CeBr8 in C2/c | r2SCAN+rVV10 | electron DOS effective mass: 33 m_e | N_c at 300 K: 4.9e+21 cm^-3 | energy separation to the next conduction band: 0.00 eV | effective mass of holes: 3.4 m_e | hole density-of-states effective mass: 3.5 m_e | VB effective density of states at 300 K: 1.7e+20 cm^-3
ZrYO3 in C2 | r²SCAN | B/G: 2.08 | longitudinal sound velocity: 7.09 km/s | transverse sound velocity: 3.84 km/s | average elastic wave velocity v_m: 4.28 km/s | Θ_D: 531 K | amorphous limit of the lattice thermal conductivity: 1.4 W m⁻¹ K⁻¹
Rb3GePSe7 in P-1 | r2SCAN+rVV10 | 44 component of the elastic stiffness tensor in Voigt notation: 11.2 GPa | 55 component of the elastic stiffness tensor in Voigt notation: 8.5 GPa | 66 component of the elastic stiffness tensor in Voigt notation: 6.6 GPa | 14 component of the elastic stiffness tensor in Voigt notation: 0.2 GPa | 15 component of the elastic stiffness tensor in Voigt notation: 0.0 GPa | 16 component of the elastic stiffness tensor in Voigt notation: 0.6 GPa
BaTiO3 (BTO) in C2/c | r²SCAN | nearest-neighbour bond length d(Ti–O): 1.74 Å | nearest-neighbour bond length d(Ba–O): 2.57 Å
IrSc2 in Fd-3m | r²SCAN | B_0: 123 GPa
ZnBi2Se4 in C2/m | r2SCAN+rVV10 | VBM-referenced center of mass of the occupied Se 4p partial DOS: -2.32 eV
AlPt2TiCa in I-4m2 | r²SCAN | shear modulus G: 32.1 GPa | elastic modulus: 88.4 GPa | transverse contraction ratio: 0.37 | crystallographic density D_x: 8.71 g/cc | K: 116 GPa | universal elastic anisotropy index: 0.78
Cu5LaSi3 in Cmcm | r²SCAN | intensity reflection coefficient at 450 nm: 50 % | intensity reflection coefficient at 550 nm: 56 % | intensity reflection coefficient at 633 nm: 54 % | intensity reflection coefficient at 650 nm: 55 %
CuPd6Sb2 in C2/m | r²SCAN | absolute value of the nuclear quadrupole coupling constant of antimony: 63.7 MHz | position of the highest-frequency peak in the antimony NQR spectrum: 18.3 MHz
In5HfY4 in P4/mmm | r²SCAN | plasma frequency: 3.19 eV | root-mean-square Fermi velocity: 4.69 ×10⁵ m/s | resistivity–mean free path product (ρλ): 26.7 ×10⁻¹⁶ Ω m² | smallest principal plasma frequency: 2.61 eV | max. plasma freq.: 3.44 eV | figure of merit ρλ along the optimal transport axis: 22.7 ×10⁻¹⁶ Ω m²
MnCs2Se3 in Cmcm | r2SCAN+rVV10 | atomic volume: 33.1 A^3/atom
CaTiV(PO4)3 in Cc | r2SCAN+U | magnetic moment per atom: 0.11 Bohr magnetons per atom
RbCu4F8 in C2/m | r²SCAN | nearest-neighbour bond length d(Cu–F): 1.95 Å | nearest-neighbour bond length d(Rb–F): 2.86 Å
SnAl2S4 in Cccm | r²SCAN | crystallographic density D_x: 3.14 g/cc
ZnInTiF6 in C2/c | r2SCAN+U | electron occupation of the 3d subshell per zinc atom: 10 | VBM-referenced center of mass of the occupied Zn 3d partial DOS: -6.10 eV | electron occupation of the 5s subshell per indium atom: 1.9 | VBM-referenced center of mass of the occupied In 5s partial DOS: -2.25 eV | electron occupation of the 5p subshell per indium atom: 0.3 | VBM-referenced center of mass of the occupied In 5p partial DOS: -5.84 eV
CuAg4Se4 in P1 | r2SCAN+rVV10 | ρλ product along the least favorable axis: 239 ×10⁻¹⁶ Ω m²